PBE0-D3(BJ)//ωB97X-D3(BJ) gives the insertion channel of the gas-phase SiH2 + SiH2Cl2 reaction leading to SiH3SiHCl2 a molar reaction enthalpy ΔrH at T = 298 K of -246.9 kJ mol⁻¹.